Computed values

| Compound | Space group | Theory | Result |
|---|---|---|---|
| C$_{16}$H$_{19}$ClO$_{2}$S | #2 | r2SCAN+rVV10 | mean Bader atomic volume of carbon 9.2 Å^3; mean Bader atomic volume of hydrogen 6.7 Å^3; mean Bader atomic volume of oxygen 16.0 Å^3; mean Bader atomic volume of sulfur 16.6 Å^3; mean Bader atomic volume of chlorine 30.4 Å^3 |
| Rb$_{2}$ZnGe$_{2}$O$_{6}$ | #20 | DFT-r2SCAN | mean Bader atomic volume of rubidium 25.6 Å^3; mean Bader atomic volume of zinc 11.2 Å^3; mean Bader atomic volume of germanium 8.0 Å^3; mean Bader atomic volume of oxygen 16.7 Å^3 |
| C$_{15}$H$_{12}$AuNO$_{2}$ | #2 | r2SCAN+rVV10 | mean Bader atomic volume of nitrogen 17.8 Å^3; mean Bader atomic volume of hydrogen 6.3 Å^3; mean Bader atomic volume of gold 32.1 Å^3; mean Bader atomic volume of carbon 10.4 Å^3; mean Bader atomic volume of oxygen 15.6 Å^3 |
| Sc$_{4}$MgPt$_{5}$ | #123 | DFT-r2SCAN | mean Bader atomic volume of scandium 9.9 Å^3; mean Bader atomic volume of magnesium 5.4 Å^3; mean Bader atomic volume of platinum 25.6 Å^3 |
| Au$_{13}$Al$_{5}$ | #12 | DFT-r2SCAN | mean Bader atomic volume of gold 20.8 Å^3; mean Bader atomic volume of aluminum 6.6 Å^3 |
| Sr6AsN2Cl3 | C2/m | r2SCAN+rVV10 | mean Bader atomic volume of strontium 19.5 Å^3; mean Bader atomic volume of arsenic 40.6 Å^3; mean Bader atomic volume of nitrogen 23.3 Å^3; mean Bader atomic volume of chlorine 33.4 Å^3 |
| Sc$_{3}$NTe$_{3}$ | #14 | DFT-r2SCAN | mean Bader atomic volume of scandium 11.4 Å^3; mean Bader atomic volume of nitrogen 16.2 Å^3; mean Bader atomic volume of tellurium 39.9 Å^3 |
| Yb$_{4}$MgPd | #216 | DFT-r2SCAN | mean Bader atomic volume of ytterbium 25.3 Å^3; mean Bader atomic volume of magnesium 34.1 Å^3; mean Bader atomic volume of palladium 36.2 Å^3 |
| HgNi$_{2}$TeO$_{6}$ | #146 | r2SCAN+U | mean Bader atomic volume of mercury 17.2 Å^3; mean Bader atomic volume of nickel 9.1 Å^3; mean Bader atomic volume of tellurium 9.1 Å^3; mean Bader atomic volume of oxygen 11.8 Å^3 |
| Y$_{3}$ScMg$_{12}$ | #123 | DFT-r2SCAN | mean Bader atomic volume of yttrium 23.0 Å^3; mean Bader atomic volume of scandium 18.9 Å^3; mean Bader atomic volume of magnesium 25.6 Å^3 |
| K4BiH | Cmcm | r2SCAN+rVV10 | mean Bader atomic volume of potassium 26.0 Å^3; mean Bader atomic volume of bismuth 84.5 Å^3; mean Bader atomic volume of hydrogen 18.3 Å^3 |
| V2Ni3Pd2 | C2/m | DFT-r2SCAN | mean Bader atomic volume of vanadium 9.7 Å^3; mean Bader atomic volume of nickel 12.0 Å^3; mean Bader atomic volume of palladium 15.7 Å^3 |
| UNi$_{4}$P$_{2}$ | #136 | DFT-r2SCAN | mean Bader atomic volume of uranium 17.8 Å^3; mean Bader atomic volume of nickel 10.9 Å^3; mean Bader atomic volume of phosphorus 14.3 Å^3 |
| Hf3Zr3IrBi2 | No. 189 | DFT-r2SCAN | mean Bader atomic volume of hafnium 17.7 Å^3; mean Bader atomic volume of zirconium 18.3 Å^3; mean Bader atomic volume of iridium 28.7 Å^3; mean Bader atomic volume of bismuth 31.8 Å^3 |
| Ba$_{2}$Ag$_{5}$GaAl$_{4}$ | #38 | DFT-r2SCAN | mean Bader atomic volume of barium 28.4 Å^3; mean Bader atomic volume of silver 26.8 Å^3; mean Bader atomic volume of gallium 22.6 Å^3; mean Bader atomic volume of aluminum 12.9 Å^3 |
| K$_{4}$Co(PO$_{4}$)$_{2}$ | #12 | r2SCAN+U | mean Bader atomic volume of potassium 18.4 Å^3; mean Bader atomic volume of cobalt 9.6 Å^3; mean Bader atomic volume of phosphorus 2.9 Å^3; mean Bader atomic volume of oxygen 15.7 Å^3 |
| Ca$_{3}$(BO$_{3}$)$_{2}$ | #58 | DFT-r2SCAN | mean Bader atomic volume of calcium 12.1 Å^3; mean Bader atomic volume of boron 1.5 Å^3; mean Bader atomic volume of oxygen 16.1 Å^3 |
| Mg$_{2}$Te$_{2}$O$_{7}$ | #8 | DFT-r2SCAN | mean Bader atomic volume of magnesium 5.0 Å^3; mean Bader atomic volume of tellurium 13.9 Å^3; mean Bader atomic volume of oxygen 15.3 Å^3 |
| Sr3VBr8 | C222 | r2SCAN+U+rVV10 | mean Bader atomic volume of strontium 19.4 Å^3; mean Bader atomic volume of vanadium 12.7 Å^3; mean Bader atomic volume of bromine 43.0 Å^3 |
| LaSc$_{2}$Cu$_{9}$ | #194 | DFT-r2SCAN | mean Bader atomic volume of lanthanum 20.5 Å^3; mean Bader atomic volume of scandium 11.7 Å^3; mean Bader atomic volume of copper 15.3 Å^3 |
| HfZrCo4B4 | P4/mmm | DFT-r2SCAN | mean Bader atomic volume of hafnium 11.5 Å^3; mean Bader atomic volume of zirconium 11.7 Å^3; mean Bader atomic volume of cobalt 10.5 Å^3; mean Bader atomic volume of boron 9.0 Å^3 |
| CrCoIr$_{2}$ | #63 | DFT-r2SCAN | mean Bader atomic volume of chromium 9.1 Å^3; mean Bader atomic volume of cobalt 9.9 Å^3; mean Bader atomic volume of iridium 16.7 Å^3 |
| Y$_{2}$Au$_{7}$Al$_{12}$ | #147 | DFT-r2SCAN | mean Bader atomic volume of yttrium 16.1 Å^3; mean Bader atomic volume of gold 35.3 Å^3; mean Bader atomic volume of aluminum 8.5 Å^3 |
| YbHf$_{2}$H$_{7}$ | #107 | DFT-r2SCAN | mean Bader atomic volume of ytterbium 13.8 Å^3; mean Bader atomic volume of hafnium 13.4 Å^3; mean Bader atomic volume of hydrogen 6.4 Å^3 |